Computed values

[r²SCAN ΔSCF on r²SCAN+rVV10 geometries] clean GaAs(110), surface As atom (bonded to 3 Ga, and to Al of the adsorbate; 0.2 Å below the adsorbate-free surface's top heavy atom) beside intact adsorbed AlMe2(OiPr), adsorbed at an areal density of 0.74/nm² (remark: its lab check passed, but had no case like this; its calibration, in a metal, may not carry over): As 3d5/2 binding energy (referenced to the vacuum level of the adsorbate-free surface, calibrated to one measured line) = 45.82 eV